Computed values

AgPt2CoAl4 (Cmmm) was studied in HSE06, where its N(E) within ~0.2 eV of E_F equals 0.257 states/eV per atom.
tetragonal ZrPtGe2 (P4/nmm) (at 8 GPa) was studied in PBEsol, where its N(E) within ~0.2 eV of E_F equals 0.432 states/eV per atom.
Co5CuAl4 (P4/mmm) (at 2.5 GPa) was studied in rVV10, where its N(E) within ~0.2 eV of E_F equals 0.681 states/eV per atom, its spin polarization ratio near the Fermi energy equals -33.83 % and its largest local magnetic moment (spin contribution) equals 0.383 μB.
Within LDA, tetragonal Sc4IrCo3 (P4/mmm) (remark: doubtful: the average over energy may be far from the value at the Fermi level itself, and can even change the other way) is found to have a N(E) within ~0.2 eV of E_F of 0.441 states/eV per atom.
rhombohedral In3AlSb4 (R-3m) was studied in MS-B86bl, where its N(E) within ~0.2 eV of E_F equals 0.593 states/eV per atom.
hexagonal Au2SnSb (P-6m2) was studied in r2SCAN, where its N(E) within ~0.2 eV of E_F equals 0.406 states/eV per atom.
Within TASK, rhombohedral Sb3Se4 (R-3m) (-3.6% uniaxial strain along [11-20]) is found to have a N(E) within ~0.2 eV of E_F of 0.215 states/eV per atom.
Cr2Ru3Al (P4/mmm) was studied in PBEsol, where its N(E) within ~0.2 eV of E_F equals 0.912 states/eV per atom, its spin polarization ratio near the Fermi energy equals 56.87 %, its largest local magnetic moment (spin contribution) equals 1.396 μB, its MCA energy (positive for easy-axis anisotropy) equals 0.021 meV per atom, its MCA energy density (+ easy axis, − easy plane) equals 0.266 MJ/m³ and its orbital magnetic moment of the most magnetic element equals 0.019 μB.
Within v2-sregTM, rhombohedral TiIrO3 (R-3m) is found to have a N(E) within ~0.2 eV of E_F of 0.776 states/eV per atom, a spin polarization ratio near the Fermi energy of 84.29 % and a largest local magnetic moment (spin contribution) of 1.000 μB.
CoPtPdNi5 (P4/mmm) was studied in PBEsol, where its N(E) within ~0.2 eV of E_F equals 1.412 states/eV per atom, its spin polarization ratio near the Fermi energy equals -69.46 %, its largest local magnetic moment (spin contribution) equals 1.861 μB and its orbital magnetic moment of the most magnetic element equals 0.086 μB.
Within r²SCAN+rVV10, cubic Ba2SrScO6 (Fm-3m) is found to have a N(E) within ~0.2 eV of E_F of 1.613 states/eV per atom.
BaLaPt4 (F-43m) was studied in HSE12, where its N(E) within ~0.2 eV of E_F equals 0.443 states/eV per atom.
Within r2SCAN, orthorhombic Pd2PtCu5 (Cmmm) (on the lattice of Pd2PtNi5) is found to have a N(E) within ~0.2 eV of E_F of 0.463 states/eV per atom.
tetragonal MgCo2Pb (P4/mmm) was studied in mBEEF, where its N(E) within ~0.2 eV of E_F equals 0.519 states/eV per atom and its average v_F equals 2.488 10⁵ m/s.
Within rVV10, tetragonal LaY4 (I4/m) is found to have a N(E) within ~0.2 eV of E_F of 1.712 states/eV per atom.
rhombohedral Ge3Si3C4 (R3m) was studied in r2SCAN, where its N(E) within ~0.2 eV of E_F equals 0.204 states/eV per atom.
NiAs-type PtSn (P63/mmc) (+1.2% shear strain between [11-20] and [1-100]) was studied in MS-PBEl, where its N(E) within ~0.2 eV of E_F equals 0.350 states/eV per atom, its average v_F equals 10.09 10⁵ m/s, its strain energy equals 0.012 meV per atom and its shear stress equals 0.109 GPa.
Within PBEsol, Mo3Pt2Cu3 (R32) is found to have a N(E) within ~0.2 eV of E_F of 0.533 states/eV per atom, a Hill shear modulus of 79.17 GPa, an E_Hill of 210.4 GPa, an elastic stiffness constant C11 of 324.6 GPa, an elastic stiffness constant C12 of 139.3 GPa and an elastic stiffness constant C13 of 137.6 GPa.
tetragonal Ti4TaAl5 (P4/mmm) (-0.8% biaxial strain in the (001) plane) was studied in r²SCAN+rVV10, where its N(E) within ~0.2 eV of E_F equals 0.711 states/eV per atom.
Within r2SCAN, orthorhombic Hf3TiC3N (Amm2) is found to have a N(E) within ~0.2 eV of E_F of 0.173 states/eV per atom.
CdAg3 (P63/mmc) was studied in WC, where its N(E) within ~0.2 eV of E_F equals 0.259 states/eV per atom.
Within PBEsol, IrNiGe2Si2 (R-3m) is found to have a N(E) within ~0.2 eV of E_F of 0.310 states/eV per atom.
Within MVS, rhombohedral HfV2C2 (R-3m) (-1.5% uniaxial strain along [11-20]) is found to have a N(E) within ~0.2 eV of E_F of 0.363 states/eV per atom.
trigonal Cu4In3Sn2Sb (P3m1) was studied in LDA, where its N(E) within ~0.2 eV of E_F equals 0.355 states/eV per atom.